formula	space group	system	functional	BE relative to the VBM [eV]	core-level shift [eV]	ΔBE (initial-state contribution) [eV]	final-state contribution to the CLS [eV]
β-Sr2SiO4	P21/c	O 1s core level, reference: IrO2, in space group 136	DFT-r2SCAN	528.41	-1.59	-3.97	2.38